Simulation summary

With HSE06, we obtain for a nitrogen–gallium divacancy (V(N)–V(Ga)) in alpha-gallium nitride a (+/0) defect level above the top of the valence band of 1.22 eV, a (+/0) defect level below the bottom of the conduction band of 1.97 eV, a (0/-) defect level above the top of the valence band of 1.53 eV, a (0/-) defect level below the bottom of the conduction band of 1.67 eV, a (-/2-) defect level above the top of the valence band of 1.83 eV and a (-/2-) defect level below the bottom of the conduction band of 1.37 eV.

With r2SCAN, we obtain for the (001) surface of AlCuKF6 [Pnma] (K-terminated, with 3 F beneath, from the bulk band edges) an E_vac − E_VBM of 6.02 eV.

Calculations on Ag substituting for Si in beta-silicon nitride with r²SCAN with HSE06 band edges yield an unpaired electron number in the q = +1 state of 2, an unpaired electron number in the q = -2 state of 1 and an unpaired electron number in the q = -3 state of 0.00.

With r²SCAN with HSE06 band edges, we obtain for H in an interstitial position in yttrium oxytungstate (Y2WO6) [P212121] (growth conditions giving the lowest defect formation energy) a defect formation energy E^f for a mid-gap Fermi level of -0.01 eV.